Computed values

formula	system	theory	remark	result
hydroxylated monoclinic ZrO2(-111), with 4.5 bridging OH per nm²	reaction OH* + aniline → NHPh* + H2O, 1.33 nm² cell	ωB97M-V//r2SCAN+rVV10	not checked against measurements	reaction energy (from the separated reactants to the adsorbed products) -1.24 eV; reaction energy (from the separated reactants to the separated products) -0.02 eV; desorption energy of the gaseous product 1.22 eV
Si-terminated PtSi(011) with one Si atom in the surface plane replaced by C	b < a < c setting	RPBE on rescaled rev-vdW-DF2 geometries	the same calculation in rev-vdW-DF2 missed its lab check on pure metals; metastable, as the impurity lies lower away from the site	substitution energy (C taken from gaseous CH4 minus 2 H2, Si returned to solid Si) 4.89 eV; segregation energy (from the like site 5.1 Å deep, negative if this site is favored) -0.13 eV
CH₃CHCH(a) → CH₃CCH(a) + H(a) on the (110) face of CsCl-prototype RuSi terminated by both Ru and Si	-	harmonic transition-state theory on rev-vdW-DF2	this method missed its lab check on barriers	log10 of the forward rate constant in s⁻¹ (200 °C) 5.5; log10 of the forward rate constant in s⁻¹ (300 °C) 6.9; log10 of the forward rate constant in s⁻¹ (400 °C) 7.8; log10 of the backward rate constant in s⁻¹ (300 °C, per site at unit coverages) 9.5
bare Pt(111)	one impact of a neutral 6.8 eV Xe atom, incident at 30° from the normal, on a line that passes 0.85 Å from Pt at the top and 1.93 Å from Pt at the top, slab at 0 K, depths below the host's highest atom, negative above it	r2SCAN molecular dynamics	one trajectory, not a mean	kinetic energy of the slab (at 1.3 fs) 0.00 eV; kinetic energy of the slab (at 24 fs) 0.00 eV; kinetic energy of the slab (at 44.4 fs) 0.00 eV; kinetic energy of the slab (at 64.9 fs) 0.00 eV; kinetic energy of the slab (at 86.4 fs) 0.05 eV; kinetic energy of the slab (at 118.6 fs) 1.48 eV
w-Al₀.₇₅Sc₀.₂₅N:La with La at 8.33% of cation sites	film orientation (0001), -2% biaxial strain, single quasi-random Al₃₂Sc₁₂La₄N₄₈ supercell, mono-domain	r2SCAN+rVV10	this method missed its lab check	piezoelectric constant d33,f of a clamped film (along its normal) 7.26 pm/V
alpha-SnO	interstitial potassium	hybrid DFT (HSE06)	a lower state may be missing; this method missed its lab check	highest stable charge 1 e; lowest stable charge 0.00 e
amorphous In-Ga-Zn-O (In:Ga:Zn = 3:1:2)	Zn atom (bonded to 4 O; 3.03 Å from the defect) at an O vacancy (charge +2; the missing O was bonded to 1 In, 1 Ga and 2 Zn; nearest metals Ga at 1.9 Å, In at 2.4 Å, Zn at 2.4 Å, Zn at 2.9 Å and Zn at 3.0 Å)	DFT (r2SCAN)	not checked against measurements; a learned potential made the glass; includes a lasting rearrangement of the glass; without the cell's charged background, about 0.2 eV higher per unit of positive charge; with the core hole its sign may differ	initial-state Zn 1s binding-energy shift (relative to its element's mean in the defect-free film) 0.04 eV; initial-state Zn 1s binding-energy shift (relative to the same atom without the defect) 0.23 eV
w-AlN:La with La at 4.17% of cation sites	fully relaxed, one Al₄₆La₂N₄₈ SQS, lowest unconstrained polarization switching pathway found for 48 f.u.	r2SCAN+rVV10	-	volume per cation site (at the transition state) 21.95 Å³; c/a ratio (at the transition state) 1.632; calculated band gap (at the transition state) 3.76 eV
reaction Mo(acac)* → Mo* + acac* on Mo(321)	acac: acetylacetonate	r2SCAN+rVV10//rev-vdW-DF2	the same calculation in rev-vdW-DF2 missed its lab check	activation barrier from the adsorbed reactant 0.62 eV
low-density amorphous InGaZnO₄ (5.53 g/cm³)	H atom (of a hydroxyl; nearest O at 0.968 and 2.86 Å; its O has Ga at 1.93 Å (which has 4 O), Zn at 2.03 Å (5 O)) at interstitial H (charge -1; as a hydroxyl; nearest metals Ga at 2.4 Å, Zn at 2.5 Å, In at 3.1 Å, Ga at 3.4 Å and Zn at 3.6 Å)	DFT (r2SCAN)	such values missed their lab check, which had only other elements; a learned potential made the glass; metals trap two of the electrons, and in HSE06 such forms are almost never as stable as charge +1; includes a lasting rearrangement of the glass	quadrupole coupling C_Q of ²H 0.296 MHz; field-gradient asymmetry η 0.04
gaseous SnFCl⁺	doublet, cation of: chlorofluorotin	ωB97X-D3(BJ)	-	Sn-F distance 1.874 Å; Sn-Cl distance 2.260 Å; Cl-Sn-F angle 117 degrees
cation-codoped polar orthorhombic HfO₂ containing Lu (12.5% of cation sites) and Ta (12.5% of cation sites)	fully relaxed, one Hf₂₄Lu₄Ta₄O₆₄ SQS, lowest unconstrained polarization switching pathway found for 32 f.u.	DFT-PBEsol	not checked against measurements	switching barrier 50.9 meV per formula unit
the reaction RhO(EtCp)* → RhO* + (EtCp)* on Rh(111)	-	harmonic transition-state theory on RPBE//rev-vdW-DF2	DFT didn't follow the whole path	log10 of the forward rate constant in s⁻¹ (200 °C) -4.3; log10 of the forward rate constant in s⁻¹ (300 °C) -1.4; log10 of the forward rate constant in s⁻¹ (400 °C) 0.6; log10 of the backward rate constant in s⁻¹ (300 °C, per site at unit coverages) 5.8
Ga-site-doped GaAs (F-43m) with 3.4×10²⁰ Mg atoms per cm³ (1.56% of that sublattice)	periodically repeated neutral dopants, lattice constants fixed at the undoped r2SCAN values, no SOC	TASK on r2SCAN geometries	not checked against measurements	energy of the conduction valley at L relative to the band edge (undoped host) 0.338 eV; change on doping in the energy of the conduction valley at L relative to the band edge -0.004 eV
polar o-ZrO₂ with 6.25% of the cations replaced by Sc and 1.56% of the O sites left vacant as compensation	(001) layer strained biaxially by +1%, random alloy modelled by a single Zr₃₀Sc₂O₆₃ SQS, no domain walls, long axis as 1 and polarization direction as 3, fluorite taken as the nonpolar reference	r2SCAN+rVV10	-	clamped-ion piezoelectric constant e33 0.60 C/m²; internal-strain part of the piezoelectric constant e33 -2.34 C/m²; clamped-ion elastic constant C33 411 GPa
polar o-Hf₀.₅Zr₀.₅O₂ with 3.12% of the cations replaced by Sr and 1.56% of the O sites left vacant as compensation	(111) layer strained biaxially by -2%, random alloy modelled by a single Zr₁₆Hf₁₅SrO₆₃ SQS, no domain walls, long axis as 1 and polarization direction as 3, fluorite taken as the nonpolar reference	DFT-PBEsol	not checked against measurements	piezoelectric constant e33 -1.94 C/m²; piezoelectric constant e31 -1.12 C/m²; piezoelectric constant e32 -1.85 C/m²; piezoelectric constant e15 -0.15 C/m²; piezoelectric constant e24 0.70 C/m²